Computed values

Q: What does PET-OMAD-S (machine-learned potential) give for the (100) surface of In5As2Sb3 in I-4m2 (6.9 Å film)?
A: The surface energy per unit area is 0.5 J/m².

Q: What does PBEsol give for a L10 CoNi(1 1 0) slab (thickness t = 5.1 Å)?
A: The surface energy per unit area is 2.8 J/m².

Q: What does optB88-vdW give for a Li2FCl(11-20) slab in P3m1 (thickness t = 10.7 Å)?
A: The surface energy per unit area is 0.1 J/m².

Task: estimate the LDA result for a PtNiSi2(1 1 0) slab in P4mm (thickness t = 9.2 Å) (remark: doubtful: it includes the strain energy of another functional's geometry).
Answer: surface energy per unit area 1.0 J/m²

Task: estimate the rev-vdW-DF2 result for an InBP2(11-20) slab in R3m (thickness t = 3.7 Å) (remark: doubtful: it includes the strain energy of another functional's geometry).
Answer: surface energy per unit area 0.3 J/m²

Q: What does PBEsol give for the (111) surface of Ru in Fm-3m (4.4 Å film)?
A: The surface energy per unit area is 2.6 J/m².

Task: estimate the PW91 result for the (1 0 0) facet of boron thiophosphate (BPS4) in I-4 (thickness t = 5.3 Å) (remark: doubtful: it includes the strain energy of another functional's geometry).
Answer: surface energy per unit area 0.4 J/m²

Q: What does CHGNet 0.3.0 (machine-learned potential) give for an ordered In0.6Ga0.4As(1 0 0) slab in I-4m2 (thickness t = 8.5 Å)?
A: The surface energy per unit area is 0.2 J/m².

Q: What does vdW-DF-C09 give for a LaRhGe3(1 0 0) slab in I4mm (thickness t = 6.6 Å) (remark: doubtful: it includes the strain energy of another functional's geometry)?
A: The surface energy per unit area is 1.3 J/m².

Q: What does PBEsol give for a PdNi2(0 0 1) slab in C2/c (thickness t = 8.4 Å)?
A: The surface energy per unit area is 1.9 J/m².

Q: What does PBE give for the (001) surface of CdSb4 in P21/c (9.1 Å film)?
A: The surface energy per unit area is 0.3 J/m².

Task: estimate the r²SCAN result for the (11-20) surface of GaAlP2 in P3m1 (5.8 Å film).
Answer: surface energy per unit area 0.9 J/m²